Calculated properties

compound, system, method, remark, "In 1s binding energy shift in the initial-state approximation, relative to the In mean in the pristine film [eV]", initial-state ΔBE(In 1s) vs. the same atom without the defect [eV]
amorphous InGaZnO4 with a low mass density of 4.75 g cm⁻³, "In atom (bonded to 5 O; 3.10 Å from the defect) at interstitial H (charge -1; as H on metal; nearest metals Ga at 1.6 Å, In at 2.9 Å, Zn at 2.9 Å, In at 3.1 Å and Zn at 3.1 Å)", DFT-r2SCAN, "not checked against measurements; a learned potential made the glass; the structure isn't a minimum in HSE06; usually not the lowest form at this charge; includes a lasting rearrangement of the glass; without the cell's charged background, about 0.2 eV higher per unit of positive charge; with the core hole its sign may differ", -0.30, -0.03